LuC3O6H3 (space group R3m, rhombohedral) | r²SCAN | cell length a 10.24 angstrom | lattice parameter c 3.912 angstrom | crystal density 4.345 g/cm3 | average nearest-neighbor distance ⟨d_NN⟩ 1.264 angstrom